Nb4Ta4CP7 (Imm2, #44) was studied in rev-vdW-DF2 (remark: doubtful), where its density of electronic states g(E) within roughly 0.4 eV on either side of the Fermi level equals 0.358 states/eV per atom.
The point defect Sn_i (q = 0) in GeSiCSn (P3m1, #156) (calculated in a cell of 36 atoms) was studied in PBE+D3(BJ), where its density of electronic states g(E) within roughly 0.4 eV on either side of the Fermi level equals 0.144 states/eV per atom.
The point defect Va_Si (q = 0) (site 3 of 6) in Si2CGe (P3m1, #156) (calculated in a cell of 36 atoms) was studied in GFN1-xTB (tight binding), where its density of electronic states g(E) within roughly 0.4 eV on either side of the Fermi level equals 0.173 states/eV per atom.
The point defect Si_Ge in orthorhombic PdGe (x_Si = 12.5%) was studied in DFT (r2SCAN), where its density of electronic states g(E) within roughly 0.4 eV on either side of the Fermi level equals 0.269 states/eV per atom.
The point defect Va_Ni (q = 0) in NiCoSi4 (P4/mmm, #123) (-2% biaxial strain in the (001) plane, 24-atom supercell) was studied in DFT (r2SCAN), where its density of electronic states g(E) within roughly 0.4 eV on either side of the Fermi level equals 0.214 states/eV per atom.
Within DFT (PBEsol), Al2Cu3Fe3 (R-3m, #166) is found to have a density of electronic states g(E) within roughly 0.4 eV on either side of the Fermi level of 0.808 states/eV per atom, a spin polarisation in the vicinity of the Fermi level of -49.45 % and a largest single-site spin moment (m_max) of 2.424 μ_B.
Within DFT (PBEsol), the point defect Mg_Ti in Al3NiPtTi (Amm2, #38) (x_Mg = 25%) is found to have a density of electronic states g(E) within roughly 0.4 eV on either side of the Fermi level of 0.520 states/eV per atom.
The point defect As_S (next to 3 Ta) in WTaS2Se2 (P3m1, #156) (sublattice concentration 1/8) was studied in PBE+D3(BJ), where its density of electronic states g(E) within roughly 0.4 eV on either side of the Fermi level equals 0.378 states/eV per atom.
The point defect As_i (q = 0) in ordered NbAs0.375P0.625 (Cm, #8) (calculated in a cell of 32 atoms) was studied in DFT (r2SCAN), where its density of electronic states g(E) within roughly 0.4 eV on either side of the Fermi level equals 0.376 states/eV per atom.
YLaBe3As4 (P-6m2, #187) was studied in rSCAN, where its density of electronic states g(E) within roughly 0.4 eV on either side of the Fermi level equals 0.184 states/eV per atom.
Within revTPSS, the point defect Sb_Ge in Al2YGe2 (P-3m1, #164) (sublattice concentration 1/12) is found to have a density of electronic states g(E) within roughly 0.4 eV on either side of the Fermi level of 0.320 states/eV per atom.
A neutral Al-on-In antisite in InAlPSb (R3m) (28-atom cell) was studied in DFT (PBE), where its density of electronic states g(E) within roughly 0.4 eV on either side of the Fermi level equals 0.079 states/eV per atom.
Within revTPSS, the point defect Pd_Au (q = 0) in AuPd (R-3m, #166) (calculated in a cell of 32 atoms) (remark: doubtful) is found to have a density of electronic states g(E) within roughly 0.4 eV on either side of the Fermi level of 0.730 states/eV per atom.
Within DFT (PBEsol), the point defect Va_Ta (q = 0) in ordered Ta0.5Nb0.5Ru3 (P4/mmm, #123) (calculated in a cell of 32 atoms) is found to have a density of electronic states g(E) within roughly 0.4 eV on either side of the Fermi level of 1.185 states/eV per atom.
Within AM05, AlMg (Pmma, #51) is found to have a density of electronic states g(E) within roughly 0.4 eV on either side of the Fermi level of 0.399 states/eV per atom, a highest Gamma-point phonon wavenumber of the calculated cell of 309.3 cm⁻¹ and an alloy formation energy referenced to the P63/mmc phases of magnesium and aluminum of 16.93 meV atom⁻¹.
ordered Be5Hf0.5Zr0.5 (P6/mmm, #191) was studied in DFT (PBE), where its density of electronic states g(E) within roughly 0.4 eV on either side of the Fermi level equals 0.237 states/eV per atom, its modulus of rigidity (Hill average) equals 117.9 GPa, its Young's modulus E in the Hill approximation equals 271.0 GPa, its C11 equals 256.8 GPa, its C12 equals 83.26 GPa and its C13 equals 50.90 GPa.
Within DFT (r2SCAN), the point defect Al_Ga in GaCuSe2 (P3m1, #156) (sublattice concentration 1/9) is found to have a density of electronic states g(E) within roughly 0.4 eV on either side of the Fermi level of 0.171 states/eV per atom.
Within DFT (r2SCAN), Sr4Pd8As4BiSbP2 (I4mm) is found to have a density of electronic states g(E) within roughly 0.4 eV on either side of the Fermi level of 0.406 states/eV per atom and an energy of mixing ΔE_mix (reference states: Sr2Pd4As2SbP and Sr2Pd4As2BiP, both in space group P4mm) of 0.904 meV atom⁻¹.
Within TPSS, MoZr2HfB8 (Pmmm, #47) is found to have a density of electronic states g(E) within roughly 0.4 eV on either side of the Fermi level of 0.240 states/eV per atom.
Within optB88-vdW, Sn2SSeTe2 (P3m1, #156) is found to have a density of electronic states g(E) within roughly 0.4 eV on either side of the Fermi level of 0.382 states/eV per atom.
AuNa (Pm-3m, #221) was studied in DFT (r2SCAN), where its density of electronic states g(E) within roughly 0.4 eV on either side of the Fermi level equals 0.164 states/eV per atom and its alloy formation energy referenced to the Im-3m phases of gold and sodium equals -301.1 meV atom⁻¹.
Within DFT-LDA, the point defect Va_W (q = 0) (next to 1 Ge and 9 Si) in ordered WGe0.5Si1.5 (Pm, #6) (calculated in a cell of 24 atoms) is found to have a density of electronic states g(E) within roughly 0.4 eV on either side of the Fermi level of 0.141 states/eV per atom.
Within DFT (PBEsol), Sr2MgIn3Ag2 (I4mm) is found to have a density of electronic states g(E) within roughly 0.4 eV on either side of the Fermi level of 0.429 states/eV per atom and an energy of mixing ΔE_mix (reference states: SrMg2Ag and SrIn2Ag, both in space group P4/mmm) of -9.827 meV atom⁻¹.
The point defect Va_C (q = 0) (site 1 of 3) in NbHf5C6 (P-3m1, #164) (calculated in a cell of 48 atoms) was studied in DFT-LDA, where its density of electronic states g(E) within roughly 0.4 eV on either side of the Fermi level equals 0.233 states/eV per atom.